| Formula | Case | Method | Remark | Result |
|---|---|---|---|---|
| loss of one Cl atom from adsorbed RhCl(PF3)2 to the Rh(211) surface, leaving Rh(PF3)2* and Cl*, at a CO precoverage of 7.3 per nm² | supercell area of 1.78 nm² | optB88-vdW//rev-vdW-DF2 | the same calculation in rev-vdW-DF2 missed its lab check on clean surfaces' barriers; it may split as it lands | activation barrier relative to the adsorbed reactant 0.12 eV |
| reaction cyclo[CCCHCHCH]* → CCHCHCHC* on Mo(110) precovered with 10.7 O per nm² | supercell area of 1.12 nm² | RPBE//rev-vdW-DF2 | the layer has a lower arrangement that the search missed | activation barrier relative to the adsorbed reactant 0.83 eV; change in transition-state energy from the clean surface, with both energies relative to the gas 0.87 eV |
| the reaction (CH3)3CNH2* → CH3C(CH2)(CH3)NH2* + H* on Ru(0001) precovered with 1.3 dmpd per nm² | 1.59 nm² cell, dmpd: 2,4-dimethylpentadienyl | optB88-vdW//rev-vdW-DF2 | the same calculation in rev-vdW-DF2 missed its lab check on clean surfaces' barriers | activation barrier relative to the adsorbed reactant 0.82 eV |
| SiHF2(ads) → SiHF(ads) + F(ads) on the Ir(100) surface | - | rev-vdW-DF2 | this method missed its lab check; only an estimate, as no saddle converged; further bonds break past the saddle | activation barrier relative to the adsorbed reactant 0.66 eV |
| the reaction Ni(PF3)4* → Ni(PF3)3* + PF3* on Al/Ni-terminated NiAl(110) precovered with 7.3 CH3 per nm² | 1.64 nm² cell | rev-vdW-DF2 | this method missed its lab check on clean surfaces' barriers | activation barrier relative to the adsorbed reactant 1.30 eV; saddle-point energy with respect to the gaseous reactant 0.80 eV; change in transition-state energy from the clean surface, with both energies relative to the gas -0.05 eV |